Simulation summary

* Mo3CoB3 [Cmcm]: PBEsol mean density of states in a window of roughly ±0.4 eV centred on EF 0.469 states/eV per atom
* Hf2TiNbO8 [I-4m2]: r2SCAN (remark: doubtful) mean density of states in a window of roughly ±0.4 eV centred on EF 0.286 states/eV per atom, degree of spin polarisation around EF 97.50 %
* ordered HfSSe0.5Te0.5 [P3m1], Zr_{Hf} center (6-fold site), 1 in every 8 substituted: optB88-vdW mean density of states in a window of roughly ±0.4 eV centred on EF 0.177 states/eV per atom
* WTa3N4 [P-6m2], O_{N} center (next to 3 Ta and 3 W), with 25% oxygen: SCAN mean density of states in a window of roughly ±0.4 eV centred on EF 0.211 states/eV per atom
* HgCuBa2S4 [P4/mmm]: r²SCAN+SOC (remark: doubtful) mean density of states in a window of roughly ±0.4 eV centred on EF 0.115 states/eV per atom
* AuCoZr4 [I422]: PBE mean density of states in a window of roughly ±0.4 eV centred on EF 1.312 states/eV per atom
* VNbC [P3m1]: r²SCAN+rVV10 mean density of states in a window of roughly ±0.4 eV centred on EF 0.538 states/eV per atom
* WHfN2 [P-6m2], Sn_{W} center, 1 in every 9 substituted: r2SCAN mean density of states in a window of roughly ±0.4 eV centred on EF 0.156 states/eV per atom